First-principles data

compound  symmetry  system  method  result
monoclinic ZrTiSi2  P2_1/m  (010) in-plane biaxial strain of +1%, no out-of-plane cell relaxation  MACE-MPA-0 (machine-learned potential)  strain energy per atom 3.439 meV atom⁻¹; direction-averaged in-plane stress σ_ip (positive for tension) 3.304 GPa
monoclinic Hf6CN3  Pm  -0.75% equibiaxial strain in (100)  LAK  N(E) within ~0.2 eV of E_F 0.313 states/eV per atom
CuAu-ordered Ga2AsP  -  +3% equibiaxial strain in (001)  GFN1-xTB (tight binding)  strain energy per atom 11.47 meV atom⁻¹; direction-averaged in-plane stress σ_ip (positive for tension) 2.566 GPa
orthorhombic Pt3Cd3Sn2  Pmm2  +3% equibiaxial strain in (001)  DFT (PBE)  atomic volume 21.5 Å³ per atom